Simulation summary

Al2BN3 (Amm2) by r2SCAN+rVV10 → mean distance from Al to its 3 nearest neighbours 1.801 Å
Y4Al3FeI4 (Cm) by rev-vdW-DF2 → mean distance from Al to its 3 nearest neighbours 2.464 Å, mean distance from Fe to its 3 nearest neighbours 2.354 Å
Ba3AlGaGeSi (Cc) by DFT (r2SCAN) → mean distance from Al to its 3 nearest neighbours 2.541 Å, mean distance from Ga to its 3 nearest neighbours 2.554 Å